PBEsol+SOC gives the (001) surface plane of tetragonal RhCo4 in I4/mmm (8.7 Å film) a surface energy γ of 2.8 J/m2.
EAM (force field) predicts that the (11-20) surface plane of trigonal Pd4Cu3Al2 in P-3m1 (8.4 Å film) has a surface energy γ of 1.3 J/m2.
PET-MAD-S 1.6 (machine-learned potential) gives the (100) surface plane of monoclinic Bi3Sb2Te2 in C2/m (7.2 Å film) a surface energy γ of 0.1 J/m2.
SOGGA gives the (001) surface of YNi4As2 in P42/mnm (9.3 Å film) (remark: doubtful: it includes the strain energy of another functional's geometry) a surface energy γ of 1.9 J/m2.
DFT (PBEsol) predicts that the (10-10) surface of Ca2MgAg3 in P-3m1 (13.0 Å film) has a surface energy γ of 0.8 J/m2.
HISS gives the (110) surface of NbPt2 in Immm (4.6 Å film) (remark: doubtful: it includes the strain energy of another functional's geometry) a surface energy γ of 2.0 J/m2.
EAM (force field) gives the (010) surface plane of orthorhombic AgCu5 in Amm2 (3.9 Å film) a surface energy γ of 1.3 J/m2.
hybrid DFT (HSE06) gives the (110) surface of MgZnGa in C2/m (11.1 Å film) (remark: doubtful: it includes the strain energy of another functional's geometry) a surface energy γ of 0.9 J/m2.